According to DFT-PBEsol, Fe$_{6}$GaTl (space group #123) (biaxially strained by +0.75% in the (001) plane) has a perpendicular strain ε$_{⊥}$ along the (001) normal of -1.132 %. According to DFT-PBEsol, YMn2Ga2 (space group P4/nmm) has a mass density of 6.530 g/cm³, a ⟨d$_{NN}$⟩ of 2.576 Å, a cell parameter a of 3.992 Å, a c-axis lattice parameter of 10.79 Å and a mean first-shell distance at the Mn site of 2.481 Å. According to DFT (LDA), Ag$_{2}$Ca$_{3}$Ir$_{2}$N$_{2}$Sr (space group #65) has a density of states within about 0.4 eV of the Fermi energy of 0.380 states/eV per atom. According to MVS, Br$_{2}$OV (space group #71) (moments aligned ferromagnetically) has a magnetic moment per atom of 0.25 μB per atom. At the r2SCAN+rVV10 level, Bi$_{2}$PbSe$_{2}$Te$_{2}$ (space group #10) (-3% [100] uniaxial strain) shows a volume per atom of 31.8 Å³/atom. According to DFT (LDA), IrSe$_{2}$ (space group #166) (remark: doubtful: the average over energy may be far from the value at the Fermi level itself, and can even change the other way) has a density of states within about 0.2 eV of the Fermi energy of 0.808 states/eV per atom. According to HSE06+D3, C$_{22}$H$_{17}$N (space group #5) (under an applied pressure of 2 GPa) has a theoretical energy band gap of 3.61 eV. At the DFT (r2SCAN) level, Nb$_{3}$Ta$_{3}$W$_{2}$ (space group #44) shows a cell parameter a of 3.251 Å, a length of lattice vector b of 4.650 Å, a c-axis lattice parameter of 18.44 Å, a mass density of 14.17 g/cm³, a ⟨d$_{NN}$⟩ of 2.794 Å and a distance from tantalum to the closest atom in its first coordination shell of 2.819 Å. At the DFT (r2SCAN) level, Sr2Cu3O5 (space group Immm) (+2.25% shear strain between [010] and [001]) shows a density of states within about 0.2 eV of the Fermi energy of 0.386 states/eV per atom, a strain-induced change in total energy of 1.541 meV atom⁻¹ and a shear component of the stress tensor of 1.777 GPa. According to DFT (r2SCAN), Ge$_{2}$O$_{7}$Sc$_{2}$ (space group #15) has an avg. NN distance at the Sc site (5 neighbors) of 2.116 Å. At the BEEF-vdW level, CuOPd$_{3}$ (space group #221) shows a bulk modulus B$_{0}$ of 119 GPa. At the HISS level, CaZn (space group #62) shows a theoretical energy band gap of 0.00 eV.